[r2SCAN+rVV10] Bi4ZnY2 (space group P-4m2): ε2 at 3 eV excluding the intraband (Drude) term = 18, ε2 at 5 eV excluding the intraband (Drude) term = 6.5
[r2SCAN+rVV10] Ag2SbCl8 (space group C2/m): ε2 at 3 eV excluding the intraband (Drude) term = 1.5, ε2 at 5 eV excluding the intraband (Drude) term = 1.2